surface reaction CH3C(O)CHC(CH2)O* → CH3C(O)CHCCH2* + O* over PtSi(011), Si-terminated, axes b < a < c, with a preadsorbed Si density of 15.8 per nm², 1.58 nm² cell by r2SCAN+rVV10//rev-vdW-DF2 (remark: the same calculation in rev-vdW-DF2 missed its lab check on clean surfaces' barriers; the surface itself rearranges; the layer rearranges into a higher form than its reference, and a lower one may exist; the search may have missed a lower arrangement of the layer; the barrier may be too low, as DFT didn't follow the whole path; the clean surface was searched harder than the layer) → coverage-induced shift of the transition-state energy from its clean-surface value, both relative to the gas phase 0.09 eV
amorphous Si:H at 10 at.% H concentration (cell composition H12Si108), reaction Si-Si + CH3OH → Si-OCH3 + H-Si of one molecule with one Si-Si bond, lowest found in a search over such bonds by rev-vdW-DF2 on r2SCAN+rVV10 geometries (remark: barely checked against measurements; a learned potential made the glass; some cells of the glass have a lower form; probably about 0.2 eV too low, to judge by coupled cluster on molecules) → E_TS (vs. free gas + empty glass) 0.43 eV
Ge (Fd-3m), Ti substituting for Ge at the 90° Shockley partial, Burgers vector 1/6⟨112⟩, line along ⟨110⟩, glide plane (111), core structure: glide set, with the double-period reconstruction, one defect per 16.1 Å of line by HSE06 on r2SCAN geometries (remark: not checked against measurements; an electronic state is unsure) → thermodynamically stable defect charge state at the core, midgap Fermi level -1 e, stable q (bulk site, E_F − E_V = E_g/2) -1 e, core-site defect level (0/-1) above bulk E_v 0.17 eV, Fermi level above the bulk VBM at which the defect in the bulk changes between charge states 0 and -1 0.38 eV
wurtzite GaN with Dy on 4.17% of the cation sites, stress-free, one quasi-random Ga46Dy2N48 cell, uniform polarization reversal through the layered hexagonal structure by r2SCAN+rVV10 (remark: not checked against measurements) → polarisation switching barrier 456.7 meV per formula unit, relative energy of the reversed state (initial state = 0, dopants not redistributed) 0.0 meV per formula unit, c-axis spontaneous polarization, half the polarization change on switching 131.3 μC/cm2
α-Al2O3 (R-3c), Mg on Al's site next to Si on Al's site, in its lowest form at each charge by HSE06 (remark: not checked against measurements) → relaxation volume in charge state +1 with the Fermi level at the valence band maximum 2.6 Å^3, relaxation volume for q = +1, E_F at the CBM 10.8 Å^3
aqueous [Bi(C6H4O2)2]⁻, distorted seesaw, singlet, ligand bound by 4 phenolic O; ligand, in any protonation state: catecholate by B3LYP-D4/C-PCM with no outer waters → harmonic wavenumber of the highest-frequency mode 3190 1/cm
hydroxylated m-HfO2(-111) with 2.3 terminal and 2.3 bridging OH per nm², reaction O-H* + O-SiCl3* → (O)2SiCl2* + HCl (later ligand exchange; following O-H* + SiCl4 → O-SiCl3* + HCl; the grafted Si is bonded to two O of the surface), 1.31 nm² cell by HSE06-D3(BJ)//r2SCAN+rVV10 (remark: not checked against measurements) → reaction energy at the most stable site found, to the separated products 0.81 eV
ordinary Si-O bond near the interface of HfSiO4 with Si(001), 0.1 Å into the Si from interface 1, the upper (001) face of Si against HfSiO4, total charge 0, reaction: Si-O + HF → Si-F + H-O by r2SCAN + transition-state theory with a kT/h prefactor (remark: one path at one site in one model; not checked against measurements) → decadic logarithm of the forward rate constant in 1/s, corrected for zero-point energy, at 125 °C -8.1, decadic logarithm of the forward rate constant in 1/s, corrected for zero-point energy, at 400 °C 0.7